First-principles data

According to RPBE//rev-vdW-DF2, the reaction MoO2(CH3C(O)CC(CH3)O)(acac)* → MoO2(acac)* + CH3C(O)CC(CH3)O* on Mo(110) (acac: acetylacetonate) (remark: this method puts whole depositions too far uphill; close to its periodic image, so may depend on the cell's size) has a reaction energy (each species adsorbed separately) of -1.14 eV.
At the optB88-vdW//rev-vdW-DF2 level, CH₂N* → HCN* + H* on Cu(111) (remark: not checked against measurements) shows a reaction energy (each species adsorbed separately) of 0.57 eV.
At the RPBE//rev-vdW-DF2 level, the reaction CCHCH2CH(O)CHC* + O* → CCHCH(O)CH2CC* + OH* on W(110) (remark: not checked against measurements) shows a reaction energy (each species adsorbed separately) of 0.42 eV.
According to HSE06-D3(BJ)//r2SCAN+rVV10, the etch step HF(g) → F (on 1 Al) + H (on 1 O) (HF splitting its H-F bond, starting over Al and O) on bare α-Al2O3(1-102) (1.22 nm² cell) (remark: not checked against measurements) has a reaction energy (from the separated reactants to the product) of -2.11 eV.
At the ωB97M-V//r2SCAN+rVV10 with a CCSD(T) cluster correction level, the reaction O-H* + SiMe2(nBu)(NMe2) → O-SiMe2(nBu)* + HNMe2 (SiMe2(nBu)(NMe2) = butyl(dimethylamino)dimethylsilane) on SiOCH, modeled as methylated amorphous SiO₂ with 2.8 Si-CH₃ and 1.4 OH per nm² (1.45 nm² cell) (remark: not checked against measurements; one patch of a glass that a learned potential made; the slab may have a lower form) shows a reaction energy (from the separated reactants to the adsorbed products) of -1.65 eV, a reaction energy (from the separated reactants to the separated products) of -1.37 eV and a desorption energy of the gaseous product of 0.28 eV.
At the optB88-vdW//rev-vdW-DF2 level, the reaction Ni(iPr-amd)* + H* → Ni* + HiPr-amd* on Ni-terminated δ-Ni2Si(100) (axes b < a < c) (HiPr-amd: N,N'-diisopropylacetamidine, iPr-amd: N,N'-diisopropylacetamidinate) (remark: this method puts whole depositions too far uphill) shows a reaction energy (each species adsorbed separately) of -0.04 eV.
At the RPBE//rev-vdW-DF2 level, the reaction Al(CH3CH(CH2)CH3)* → Al* + CH3CH(CH2)CH3* on Al-terminated θ-CuAl2(001) (remark: this method puts whole depositions too far uphill) shows a reaction energy (each species adsorbed separately) of -0.14 eV.
At the optB88-vdW//rev-vdW-DF2 level, the reaction CH3N* → CH2N* + H* on Si-terminated ZrSi2(021) (axes c < a < b) (remark: not checked against measurements) shows a reaction energy (each species adsorbed separately) of 0.27 eV.
According to optB88-vdW//rev-vdW-DF2, the reaction Ta(NH2)Cl5* → Ta(NH)Cl5* + H* on N-terminated ε-TaN(10-11) (remark: this method puts whole depositions too far uphill) has a reaction energy (each species adsorbed separately) of -1.93 eV.
According to rev-vdW-DF2//r2SCAN+rVV10, the reaction O-H* + Hf(NMe2)4 → O-Hf(NMe2)3* + HNMe2 (Hf(NMe2)4 = tetrakis(dimethylamido)hafnium) on amorphous TiO₂ surface with an OH density of 4.1 nm⁻² (1.46 nm² cell) (remark: not checked against measurements; one patch of a glass that a learned potential made) has a reaction energy (from the separated reactants to the adsorbed products) of -2.90 eV, a reaction energy (from the separated reactants to the separated products) of -1.65 eV and a desorption energy of the gaseous product of 1.25 eV.
According to PBE0-D3(BJ) on r2SCAN+rVV10 geometries, the reaction Si-O + H2O → Si-OH + H-O of one molecule with one Si-O bond in phosphosilicate glass with one P to eight Si (modelled as Si32P4O74) (lowest found in a search over such bonds) (remark: the same calculation in r2SCAN+rVV10 missed its lab check on reaction energies; the glass is a bond-switching model) has a reaction energy (from the free gas and the empty glass, negative if favourable) of -0.82 eV.
According to rev-vdW-DF2, CHCCHCC(ads) → CHCC(ads) + CHC(ads) on mixed-terminated (Al/Co) CoAl(110) (remark: not checked against measurements) has a reaction energy (each species adsorbed separately) of 0.85 eV.
At the optB88-vdW//r2SCAN+rVV10 level, the reaction Si-H* + RuCpEt(CO)2 → Si-RuEt(CO)2* + CpH (RuCpEt(CO)2 = dicarbonyl(cyclopentadienyl)(ethyl)ruthenium) on Si(100)-(2×1) with H-Si-Si-H surface dimers (one H per dimer atom) (1.18 nm² cell) (remark: not checked against measurements) shows a reaction energy (from the separated reactants to the adsorbed products) of 0.38 eV, a reaction energy (from the separated reactants to the separated products) of 1.10 eV and a desorption energy of the gaseous product of 0.72 eV.
At the rev-vdW-DF2 level, the reaction CH3C(O)2CHC(CH2)O* → CH3C(O)2CHC(CH)O* + H* on Ru(10-11) (remark: not checked against measurements) shows a reaction energy (each species adsorbed separately) of 0.06 eV.
According to optB88-vdW//rev-vdW-DF2, SiH₂CH₃* → SiHCH₃* + H* on the Si-terminated CoSi₂(111) surface (remark: not checked against measurements) has a reaction energy (each species adsorbed separately) of -0.29 eV.
At the HSE06-D3(BJ)//r2SCAN+rVV10 level, the etch step F2(g) → F (on a further Ge) + F (on the site's own Ge), with none of the surface's bonds parted (the first reaction of F2 near the Ge-Si dimer bond of (*Ge)2(*SiF)GeF) on Si₀.₅Ge₀.₅(100)-(2×1), with one F on each dimer atom (1.22 nm² cell) (remark: not checked against measurements; a structure isn't fully relaxed; its electronic state is in doubt; one random arrangement of the alloy) shows a reaction energy (from the separated reactants to the product) of -3.52 eV.